Simulation summary

Compound	Symmetry	Case	Functional	Remark	Result
1T-VS2	-	-	r²SCAN+D4	-	bulk elastic modulus 41 GPa
Au2Ti5N4	R-3m, rhombohedral	-	r2SCAN meta-GGA	-	modulus of elasticity in shear 91 GPa; E-modulus 239 GPa
Li13W15N28	P-3, trigonal	neutral N vacancy defect, nitrogen-rich environment	r2SCAN meta-GGA	-	formation energy E_f 0.79 eV
GaAl2P3	Cmc21, orthorhombic	-	r2SCAN meta-GGA	-	modulus of elasticity in shear 52 GPa; E-modulus 131 GPa
CeY2Nb3O12	C2/c, monoclinic	-	r²SCANh	the magnetic order is undecided	net magnetic moment μ 0.06 Bohr magnetons per atom
Cu16BeGa6ZrB8S32	P-4, tetragonal	-	r²SCANh	-	average volume per atom 16.2 Å3/atom
Ba16GdSc15O40	Pm, monoclinic	-	HSE06 hybrid DFT	-	calculated energy band gap 3.82 eV
YSI	R3m, rhombohedral	-	HSE06+D3	-	average volume per atom 30.6 Å3/atom